Calculations on RbZnBe3F9 (space group P-6c2) with DFT-r2SCAN yield a formation energy of -3.28 eV/atom.

With DFT-r2SCAN, we obtain for spinel Sn3N4 (space group Fd-3m) a formation energy of 0.08 eV/atom.

With r2SCAN+rVV10, we obtain for CrMo2Se2S4 (space group R3m, No. 160) a formation energy of -0.83 eV/atom.

Calculations on CsLi2Cl3 (space group Pbcn, No. 60) with r2SCAN+rVV10 yield a formation energy of -2.20 eV/atom.

Calculations on NaLa(CO3)2 (space group Pmc21) with DFT-r2SCAN yield a formation energy of -2.31 eV/atom.

With r2SCAN+U, we obtain for LiMnF4·H2O (space group Pnma, No. 62) a formation energy of -2.33 eV/atom.

Calculations on LuCuO2 (space group R-3m, No. 166) with DFT-r2SCAN yield a formation energy of -2.57 eV/atom.

Calculations on GdBi4O8 (space group Cm) with DFT-r2SCAN yield a formation energy of -1.62 eV/atom.

Calculations on Mn15O20Br6 (space group Fm-3m, No. 225) with r2SCAN+U yield a formation energy of -1.82 eV/atom.

Calculations on TlBaAsS4 (space group P21/m, No. 11) with r2SCAN+rVV10 yield a formation energy of -0.96 eV/atom.

With DFT-r2SCAN, we obtain for Ba2Nb6O15(TeO3)2 (space group C2/m, No. 12) a formation energy of -2.68 eV/atom.

Calculations on AgBi2S3Cl (space group P21/m, No. 11) with DFT-r2SCAN yield a formation energy of -0.53 eV/atom.

Calculations on Ga2Te5 (space group C2/m) with r2SCAN+rVV10 yield a formation energy of -0.28 eV/atom.

Calculations on BaSi7N10 (space group Pc) with DFT-r2SCAN yield a formation energy of -1.34 eV/atom.

Calculations on Ag2HgSnTeS3 (space group Cm, No. 8) with r2SCAN+rVV10 yield a formation energy of -0.24 eV/atom.

With DFT-r2SCAN, we obtain for Rb3V5O14 (space group P31m, No. 157) a formation energy of -2.55 eV/atom.

With r2SCAN+U, we obtain for Ba4MnRuO8 (space group Cmmm) a formation energy of -2.55 eV/atom.

Calculations on TlZr2(PO4)3 (space group R-3c) with DFT-r2SCAN yield a formation energy of -2.84 eV/atom.

Calculations on CaCr(PO4)2 (space group C2/m, No. 12) with r2SCAN+U yield a formation energy of -2.64 eV/atom.

With DFT-r2SCAN, we obtain for CaZrO3 (space group R-3, No. 148) a formation energy of -3.58 eV/atom. Experimentally, CaZrO3 (Pnma) has a formation enthalpy of -1766.9 kJ/mol (298 K).

Calculations on Sr5Cu2O8 (space group I4/mmm) with DFT-r2SCAN yield a formation energy of -2.27 eV/atom.

With DFT-r2SCAN, we obtain for SrSc3(BO3)4 (space group R32, No. 155) a formation energy of -3.10 eV/atom.

With DFT-r2SCAN, we obtain for beta-NaFeO2-type CdGeN2 a formation energy of -0.11 eV/atom.

With r2SCAN+U, we obtain for Mg3Ti9O20 (space group P1, No. 1) a formation energy of -3.26 eV/atom.